DFT results

dried amorphous SiO2 surface with strained, exposed Si and a free OH density of 1.4 nm⁻², N atom (bonded to 3 Si, and to Si of the surface) of intact adsorbed trisilylamine, coverage 0.69 × 10¹⁴ cm⁻² by r²SCAN ΔSCF on r²SCAN+rVV10 geometries (remark: not checked against measurements; one small patch, and a learned potential made the glass; the surface is metastable, as it has a lower form; at best metastable, as a reacted form is lower) => core-level N 1s binding-energy shift (relative to N bonded to 3 Si in gaseous SiH3(NSi2H6)) 1.49 eV, initial-state part of the N 1s shift (relative to N bonded to 3 Si in gaseous SiH3(NSi2H6)) 2.44 eV, final-state (screening) part of the N 1s shift (relative to N bonded to 3 Si in gaseous SiH3(NSi2H6)) -0.95 eV
bare α-Al2O3 (0001) substrate, N atom (in C8H24N4Ta; bonded to 2 C and Ta; one of 2 alike) of reacted Ta(NMe2)5 (split into C8H24N4Ta (on Al and O) and C2H6N (on Al)), coverage 0.73 × 10¹⁴ cm⁻² by r²SCAN ΔSCF on r²SCAN+rVV10 geometries (remark: not checked against measurements; other products may be lower) => core-level N 1s binding-energy shift (relative to N bonded to 2 C and Ta in gaseous Ta(NMe2)5, the mean over its unlike such atoms) 0.99 eV, initial-state part of the N 1s shift (relative to N bonded to 2 C and Ta in gaseous Ta(NMe2)5, the mean over its unlike such atoms) 1.87 eV, final-state (screening) part of the N 1s shift (relative to N bonded to 2 C and Ta in gaseous Ta(NMe2)5, the mean over its unlike such atoms) -0.88 eV
2H-aluminium nitride, native N interstitial adjacent to Ge replacing Al, charge 0, atom: N with 1 N at 1.47 Å, 1 Ge at 1.75 Å and 3 Al at 2.03 to 2.12 Å, part of the defect by r²SCAN ΔSCF (remark: such values missed their lab check) => core-level N 1s binding-energy shift (relative to the perfect crystal) 0.81 eV, initial-state part of the N 1s shift (relative to the perfect crystal) 0.88 eV, final-state (screening) part of the N 1s shift (relative to the perfect crystal) -0.07 eV
alpha-gallium mononitride, Ta replacing Ga, charge +2, atom: N with 1 Ta at 1.95 Å and 3 Ga at 2.03 Å, 1.9 Å from the defect by r²SCAN ΔSCF (remark: such values missed their lab check) => core-level N 1s binding-energy shift (relative to the perfect crystal) 1.31 eV, initial-state part of the N 1s shift (relative to the perfect crystal) 1.38 eV, final-state (screening) part of the N 1s shift (relative to the perfect crystal) -0.07 eV
Ru(0001) with one hcp-bound O atom per four top-layer Ru atoms (2×2 periodicity), N atom (bonded to 2 C and Hf, and to Ru of the surface; one of 2 alike) of intact adsorbed Hf(NMe2)4, coverage 0.99 × 10¹⁴ cm⁻² by PBEsol ΔSCF on r²SCAN+rVV10 geometries (remark: not checked against measurements) => core-level N 1s binding-energy shift (relative to N bonded to 2 C and Hf in gaseous Hf(NMe2)4, after adding the adsorbate-free surface's work function) -0.01 eV
hydroxylated monoclinic HfO2(001), with 7.6 bridging OH per nm², N atom (in C6H17HfN2O; bonded to 2 C and Hf; one of 2 alike) of the adsorbed product of the step O-Hf(NEtMe)3* + H2O → O-Hf(NEtMe)2(OH)* + HNEtMe (earlier: Hf(NEtMe)4 binds at O-H and loses NEtMe as HNEtMe), coverage 0.95 per nm² by PBEsol ΔSCF on r²SCAN+rVV10 geometries (remark: not checked against measurements; the product may have lower forms) => core-level N 1s binding-energy shift (relative to N bonded to 2 C and Hf in gaseous Hf(NEtMe)4) -0.53 eV
beta-Si3N4 [P63/m], vacancy of N, charge -1, on the N site with 3 Si at 1.73 to 1.74 Å, atom: N with 3 Si at 1.68 to 1.73 Å, 3.1 Å from the defect by HSE06 ΔSCF on r²SCAN geometries (remark: such values missed their lab check) => core-level N 1s binding-energy shift (relative to the same site in the perfect crystal) -1.09 eV, core-level N 1s binding-energy shift (relative to the mean over N's sites in the perfect crystal) -0.99 eV
clean Mo(110), N atom (in C2H5N; bonded to 2 C, and to 2 Mo of the surface) of the adsorbed product of the step NMe2* → MeN=CH2* + H* (earlier: NMe2 is adsorbed alone), coverage 0.89 × 10¹⁴ cm⁻² by PBEsol ΔSCF on r²SCAN+rVV10 geometries (remark: not checked against measurements; the product may have lower forms) => core-level N 1s binding-energy shift (relative to N bonded to H and 2 C in gaseous HNMe2, after adding the adsorbate-free surface's work function) -1.61 eV
bare Si(100), with buckled dimers (p(2×2)), N atom (in C3H10NSi; bonded to H and Si, and to Si of the surface) of reacted SiMe3(NHSiMe3) (split into C3H9Si (on Si) and C3H10NSi (on Si)), coverage 0.85 per nm² by HSE06 ΔSCF on r²SCAN+rVV10 geometries (remark: not checked against measurements; other products may be lower) => core-level N 1s binding-energy shift (relative to N bonded to H and 2 Si in gaseous SiMe3(NHSiMe3)) -0.71 eV
structural model 2 of the SiO2 film on Si3N4, N atom (bonded to 3 Si at 1.68 to 1.73 Å; 6.8 Å into the amorphous Si3N4 from the interface) in a stack by r²SCAN ΔSCF on HSE06 geometries (remark: atoms' shifts narrowly missed their lab check; one small model of the interface) => core-level N 1s binding-energy shift (relative to the mean line inside the amorphous Si3N4) -0.03 eV